DFT results

Compound & Symmetry & System & Method & Root-mean-square displacement of Sr along one axis at 0 K by HSE06 [Å] & Root-mean-square displacement of Sr along one axis at 298 K by HSE06 [Å] \\
\hline
monoclinic Sr2Ir3O8 & C2/m, #12 & element: Sr & harmonic phonons in HSE06 (with PBEsol+U's Born charges) & 0.039 & 0.081 \\